Simulation summary

iron palladium silicide (Fe₃Pd₄Si) (space group #139) by HSE (remark: not the ground state; doubtful) => density of electronic states g(E) within roughly 0.4 eV on either side of the Fermi level 0.256 states/eV per atom
tin telluride (SnTe₂) (space group #227) by rSCAN => density of electronic states g(E) within roughly 0.4 eV on either side of the Fermi level 0.580 states/eV per atom
BaLaNO (space group #160) by MACE-MPA-0 (machine-learned potential) => arithmetic mean of the Voigt and Reuss shear moduli 41.80 GPa, Hill Young's modulus EH 107.7 GPa, elastic constant C11 149.1 GPa, elastic constant C12 55.00 GPa, elastic constant C13 49.50 GPa, elastic constant C33 158.7 GPa
C₄F₆ (space group #166), at 4.5 GPa by rVV10 (remark: doubtful) => conduction-band effective mass 3.20 mₑ
intermetallic MoRu₆Co (space group #35), +1.6% uniaxial strain along [010], other dimensions held by r²SCAN => ⟨dNN⟩ 2.640 angstrom, minimum first-shell distance around Ru 2.630 angstrom, longest Ru–X distance (X = first-shell neighbor) 2.779 angstrom
Pt2GaSn (space group Fdd2) by r²SCAN => computed band-gap energy 0.0 eV
potassium platinum hydride (KPtH₃) (space group #194) by HSE => wavenumber of the lowest-lying optical phonon at the Brillouin zone centre (negative if imaginary) -703.7 cm^-1
TiSn2S2Te2Se2 (space group C2/m) by PBEsol+DMFT => largest long-lived d-shell local moment in the paramagnetic state 0.102 Bohr magnetons, maximum instantaneous local moment of a d shell 1.481 Bohr magnetons, quasi-particle mass in units of the bare band mass 1.041
cadmium tin telluride (CdSn₅Te₆) (space group #12), +3% biaxial strain in the (001) plane, other dimensions held by GGA-PBEsol => ΔE vs. the undeformed cell 16.53 meV per atom, mean in-plane normal stress in the tension-positive convention 2.770 GPa
Sn₃GeSe₄ (space group #13) by rMS-RPBEl => ΔHf -0.3 eV atom⁻¹
C₁₆H₁₅ (space group #2), at 1 GPa by r2SCAN+D3(BJ) (remark: without LO-TO splitting) => ω_max(Γ) 3192 cm^-1
intermetallic NbRuFeIn (space group #216), -1.5% biaxial strain in the (001) plane by GGA-PBEsol => density of electronic states g(E) within roughly 0.2 eV on either side of the Fermi level 0.250 states/eV per atom, average vF 2.141 10⁵ m/s, ΔE vs. the undeformed cell 7.295 meV per atom, mean in-plane normal stress in the tension-positive convention -5.156 GPa
C26H26Br2N2S3 (space group P-1) by MS0 (remark: doubtful) => hole effective mass (harmonic mean over directions) 7.372 mₑ
lutetium iridium oxide (Lu₃IrO) (space group #167) by BLYP (remark: doubtful: it includes the strain energy of another functional's geometry) => ΔHf -1.7 eV atom⁻¹
Sc₂CI₂ (space group #164) by r2SCAN+rVV10 => computed min. direct gap 1.389 eV
Sb₄SSeTe₄, isolated sheet, +1% uniaxial strain along a shortest lattice vector by HSE06@PBE => computed band-gap energy 1.1 eV